H-covered Si(001)-2×1, strained by −3.0% in its plane, neutral Sb atom on Si's site, 2.22 nm² cell by rev-vdW-DF2//r²SCAN+rVV10 (remark: r2SCAN+rVV10 missed its lab check; a state is metallic, and so sensitive to the k-mesh) => segregation energy from the ninth atomic layer to the top atomic layer (negative if favourable) 0.28 eV, segregation energy from the ninth atomic layer to the second atomic layer (negative if favourable) 0.01 eV, segregation energy from the ninth atomic layer to the third atomic layer (between the dimer rows) (negative if favourable) 0.02 eV, segregation energy from the ninth atomic layer to the third atomic layer (under a dimer row) (negative if favourable) 0.05 eV, segregation energy from the ninth atomic layer to the fourth atomic layer (between the dimer rows) (negative if favourable) -0.06 eV, segregation energy from the ninth atomic layer to the fourth atomic layer (under a dimer row) (negative if favourable) 0.12 eV
H-covered Si(001)-2×1, strained by +3.0% in its plane, neutral P atom on Si's site, 2.51 nm² cell by rev-vdW-DF2//r²SCAN+rVV10 (remark: r2SCAN+rVV10 missed its lab check) => segregation energy from the ninth atomic layer to the top atomic layer (negative if favourable) 0.03 eV, segregation energy from the ninth atomic layer to the second atomic layer (negative if favourable) -0.09 eV, segregation energy from the ninth atomic layer to the third atomic layer (between the dimer rows) (negative if favourable) 0.23 eV, segregation energy from the ninth atomic layer to the third atomic layer (under a dimer row) (negative if favourable) -0.23 eV, segregation energy from the ninth atomic layer to the fourth atomic layer (between the dimer rows) (negative if favourable) 0.12 eV, segregation energy from the ninth atomic layer to the fourth atomic layer (under a dimer row) (negative if favourable) -0.15 eV
chlorine-terminated Ge(001)-2×1 surface, neutral Sb atom on Ge's site, 1.28 nm² surface cell by HSE06-D3(BJ)//r²SCAN+rVV10 (remark: r2SCAN+rVV10 missed its lab check; its electronic state is in doubt) => segregation energy from the ninth atomic layer to the top atomic layer (negative if favourable) -0.26 eV, segregation energy from the ninth atomic layer to the second atomic layer (negative if favourable) -0.16 eV, segregation energy from the ninth atomic layer to the third atomic layer (between the dimer rows) (negative if favourable) -0.12 eV, segregation energy from the ninth atomic layer to the third atomic layer (under a dimer row) (negative if favourable) -0.14 eV, segregation energy from the ninth atomic layer to the fourth atomic layer (between the dimer rows) (negative if favourable) -0.13 eV, segregation energy from the ninth atomic layer to the fourth atomic layer (under a dimer row) (negative if favourable) -0.05 eV
hydrogen-terminated Si(001)-2×1 surface, neutral C atom on Si's site, 2.36 nm² surface cell by rev-vdW-DF2//r²SCAN+rVV10 (remark: r2SCAN+rVV10 missed its lab check) => segregation energy from the ninth atomic layer to the top atomic layer (negative if favourable) -0.85 eV, segregation energy from the ninth atomic layer to the second atomic layer (negative if favourable) -0.46 eV, segregation energy from the ninth atomic layer to the third atomic layer (between the dimer rows) (negative if favourable) 0.39 eV, segregation energy from the ninth atomic layer to the third atomic layer (under a dimer row) (negative if favourable) -0.56 eV, segregation energy from the ninth atomic layer to the fourth atomic layer (between the dimer rows) (negative if favourable) 0.26 eV, segregation energy from the ninth atomic layer to the fourth atomic layer (under a dimer row) (negative if favourable) -0.41 eV
Cl-covered Ge(001)-2×1, neutral Si atom on Ge's site, 1.28 nm² cell by r²SCAN+rVV10 (remark: this method missed its lab check) => segregation energy from the ninth atomic layer to the top atomic layer (negative if favourable) -0.36 eV, segregation energy from the ninth atomic layer to the second atomic layer (negative if favourable) 0.03 eV, segregation energy from the ninth atomic layer to the third atomic layer (between the dimer rows) (negative if favourable) 0.02 eV, segregation energy from the ninth atomic layer to the third atomic layer (under a dimer row) (negative if favourable) -0.01 eV, segregation energy from the ninth atomic layer to the fourth atomic layer (between the dimer rows) (negative if favourable) 0.04 eV, segregation energy from the ninth atomic layer to the fourth atomic layer (under a dimer row) (negative if favourable) -0.04 eV
clean Si(001)-2×1, strained by −1.5% in its plane, neutral Sn atom on Si's site, 2.29 nm² cell by r²SCAN+rVV10 (remark: this method missed its lab check) => segregation energy from the ninth atomic layer to the top atomic layer (negative if favourable) -1.07 eV, segregation energy from the ninth atomic layer to the second atomic layer (negative if favourable) -0.31 eV, segregation energy from the ninth atomic layer to the third atomic layer (between the dimer rows) (negative if favourable) -0.33 eV, segregation energy from the ninth atomic layer to the third atomic layer (under a dimer row) (negative if favourable) -0.18 eV, segregation energy from the ninth atomic layer to the fourth atomic layer (between the dimer rows) (negative if favourable) -0.25 eV, segregation energy from the ninth atomic layer to the fourth atomic layer (under a dimer row) (negative if favourable) 0.11 eV
H-covered Si(001)-2×1, strained by −1.5% in its plane, neutral As atom on Si's site, 2.29 nm² surface cell by RPBE//r²SCAN+rVV10 (remark: r2SCAN+rVV10 missed its lab check) => segregation energy from the ninth atomic layer to the top atomic layer (negative if favourable) 0.41 eV, segregation energy from the ninth atomic layer to the second atomic layer (negative if favourable) 0.05 eV, segregation energy from the ninth atomic layer to the third atomic layer (between the dimer rows) (negative if favourable) 0.15 eV, segregation energy from the ninth atomic layer to the third atomic layer (under a dimer row) (negative if favourable) 0.00 eV, segregation energy from the ninth atomic layer to the fourth atomic layer (between the dimer rows) (negative if favourable) 0.08 eV, segregation energy from the ninth atomic layer to the fourth atomic layer (under a dimer row) (negative if favourable) 0.01 eV
clean Si(001)-2×1, strained by −1.5% in its plane, neutral Ga atom on Si's site, 2.29 nm² cell by HSE06-D3(BJ)//r²SCAN+rVV10 (remark: r2SCAN+rVV10 missed its lab check; its electronic state is in doubt; may include the trapping of the dopant's carrier) => segregation energy from the ninth atomic layer to the top atomic layer (negative if favourable) -1.36 eV, segregation energy from the ninth atomic layer to the second atomic layer (negative if favourable) -0.69 eV, segregation energy from the ninth atomic layer to the third atomic layer (between the dimer rows) (negative if favourable) -0.52 eV, segregation energy from the ninth atomic layer to the third atomic layer (under a dimer row) (negative if favourable) -0.70 eV, segregation energy from the ninth atomic layer to the sixth atomic layer (negative if favourable) -0.04 eV
Cl-covered Ge(001)-2×1, neutral Sn atom on Ge's site, 1.28 nm² cell by RPBE//r²SCAN+rVV10 (remark: r2SCAN+rVV10 missed its lab check) => segregation energy from the ninth atomic layer to the top atomic layer (negative if favourable) -0.26 eV, segregation energy from the ninth atomic layer to the second atomic layer (negative if favourable) -0.01 eV, segregation energy from the ninth atomic layer to the third atomic layer (between the dimer rows) (negative if favourable) -0.13 eV, segregation energy from the ninth atomic layer to the third atomic layer (under a dimer row) (negative if favourable) 0.04 eV, segregation energy from the ninth atomic layer to the fourth atomic layer (between the dimer rows) (negative if favourable) -0.10 eV, segregation energy from the ninth atomic layer to the fourth atomic layer (under a dimer row) (negative if favourable) 0.07 eV